DFT results

According to HSE, tetragonal tantalum ruthenium silicide TaRu5Si4 in P4/mmm, tetragonal (at 8 GPa) has a density of states within about 0.2 eV of the Fermi level of 0.281 states/eV per atom.
At the r²SCAN level, Au2ZnSiS2Te2 in C2 (remark: without LO-TO splitting) shows a highest zone-center phonon frequency of 537 cm⁻¹.
According to HSE, hexagonal ordered Hf0.5Ti1.5TaN3 in P-6m2, hexagonal has a density of states within about 0.4 eV of the Fermi level of 0.279 states/eV per atom.
According to r²SCAN, tetragonal intermetallic RuPt3 in I4/mmm, tetragonal has a resistivity from phonons at 300 K (in the basal plane) of 8.966 μΩ cm, a resistivity from phonons at 300 K (along c) of 19.13 μΩ cm, an electron-phonon coupling constant λ of 0.362 and an electrons' mean free path at 300 K of 6.139 nm.
According to HSE, tetragonal ordered Sn0.5Si0.5O2 in I-4, tetragonal (-3.6% uniaxial strain along [100]) has a computed band gap of 5.23 eV.
According to rMS-RPBEl, cubic calcium lead fluoride CaPb3F8 in Pm-3m, cubic has a volume of 17.2 Å³ per atom.
According to vdW-DF3-opt2, tetragonal sodium niobium oxide NaNbO3 in P4mm, tetragonal has a computed band gap of 1.71 eV. Experiment gives NaNbO3 (perovskite, Pbcm) a band gap of 3.3 eV.
According to r²SCAN, In2BiSe in R-3m has an elastic constant C13 of 42.96 GPa, an elastic constant C33 of 68.20 GPa, an elastic constant C44 of 23.68 GPa, a Poisson's ratio (Hill average) of 0.354, a longitudinal speed of sound in a polycrystal of 3.088 km/s and a transverse speed of sound in a polycrystal of 1.467 km/s.